First-principles data

titanium disilicide in Fddd, #70, bound I–vacancy pair, with the vacancy on the Ti site, | r2SCAN+rVV10 on rescaled r2SCAN geometries (remark: not checked against measurements; the small cell strains the interstitial, raising its energy) | log10 of the vacancies per host atom needed to trap half of the I (100 °C) -34.6 | log10 of the vacancies per host atom needed to trap half of the I (400 °C) -19.5 | log10 of the vacancies per host atom needed to trap half of the I (800 °C) -12.6